First-principles data

Q: What does Boltzmann equation in PET-MAD, on a structure that the potential relaxed and DFT didn't give for CaMg2Al2N4 (calcium magnesium aluminum nitride) [Cm, no. 8] (temperature: 300, grain: 20)?
A: The κl,avg (grain size 20 nm, 300 K, MLIP-BTE) is 5.47 W/m-K.

Q: What does Boltzmann equation in PET-MAD, on a structure that the potential relaxed and DFT didn't give for CaLu2O4 (calcium lutetium oxide) [Pnma, no. 62] (temperature: 300, grain: 20)?
A: The κl,avg (grain size 20 nm, 300 K, MLIP-BTE) is 1.95 W/m-K.

Task: estimate the Boltzmann equation in PET-MAD, on a structure that the potential relaxed and DFT didn't result for Ca4TeSe3 [R3m, no. 160] (temperature: 300, grain: 20).
Answer: κl,avg (grain size 20 nm, 300 K, MLIP-BTE) 1.77 W/m-K

Task: estimate the Boltzmann equation in PET-MAD, on a structure that the potential relaxed and DFT didn't result for Y2O2(O2) [C2/m, no. 12] (temperature: 300, grain: 20).
Answer: κl,avg (grain size 20 nm, 300 K, MLIP-BTE) 6.60 W/m-K